{"formula": "SnZnAg2S4", "sg": "I-42m", "xc": "GW (G₀W₀@r²SCAN)", "calculated band-gap energy [eV]": 1.36}
{"formula": "AgZnMgSrSi2", "sg": "Cm", "xc": "HSE06", "calculated band-gap energy [eV]": 0.00}
{"formula": "RhMg2Sr", "sg": "R3m", "xc": "HSE06", "calculated band-gap energy [eV]": 0.00}
{"formula": "ordered K1.5Na0.5WO4", "sg": "P-3m1", "xc": "HSE06", "calculated band-gap energy [eV]": 6.47}
{"formula": "Ca3SeO6", "sg": "R-3", "xc": "r²SCAN0", "calculated band-gap energy [eV]": 6.05}
{"formula": "TaVSi2P2", "sg": "P4mm", "xc": "LAK", "calculated band-gap energy [eV]": 0.00}
{"formula": "Al2BaTe4", "sg": "I422", "xc": "SCAN", "calculated band-gap energy [eV]": 1.98}
{"formula": "Al2InN3", "sg": "I-4m2", "case": "under uniaxial strain of +3% in the [110] direction, other dimensions fixed", "xc": "r²SCAN", "calculated band-gap energy [eV]": 2.03}
{"formula": "MgLaZn2Ge2", "sg": "P-3m1", "xc": "GGA-PBEsol", "calculated band-gap energy [eV]": 0.00}
{"formula": "chalcopyrite AlAgSe2", "case": "under uniaxial strain of +2% in the [100] direction, other dimensions fixed", "xc": "GGA-PBEsol", "calculated band-gap energy [eV]": 1.01, "measured": "unstrained AlAgSe2 (chalcopyrite, I-42d): band gap = 2.55 eV"}
{"formula": "CuAgZn", "sg": "P3m1", "xc": "HSE06", "calculated band-gap energy [eV]": 0.00}
{"formula": "CaO2", "sg": "C2/c", "xc": "LDA", "calculated band-gap energy [eV]": 3.02}